| compound | symmetry | system | functional | remark | conduction band minimum below the vacuum level [eV] |
|---|---|---|---|---|---|
| PbVAsO₆ (112̄0) | P312 | 5.0 Å thick film | HSE | - | 4.62 |
| TaIrO4 | C2/m | (100) surface, 11.9 Å film | GGA-PBEsol | - | 5.59 |
| RbLi₂YCl₆ (112̄0) | R3̄ | 6.5 Å thick film | r2SCAN+rVV10 | - | 2.22 |
| SrY₂F₈ (0 0 1) | C2 | 15.4 Å thick film | DFT-LDA | - | 1.98 |
| CdI₂ | P3̄m1 | ultrathin sheet, 2L | r2SCAN+D3(BJ) | - | 3.81 |
| InSnCrF₆ | P3 | ultrathin sheet, layer count 1 | HSE | doubtful | 4.41 |
| MgV₂Cl₆ | C2/m | ultrathin sheet, 2L | r²SCAN | not the ground state | 2.90 |
| Cd₂HgSe₂Te (0 1 0) | Cm | 8.8 Å thick film | HSE | - | 4.11 |